PBEsol run on Al4BSb5 (space group I-4m2) finished: ΔHf = 0.09 eV atom⁻¹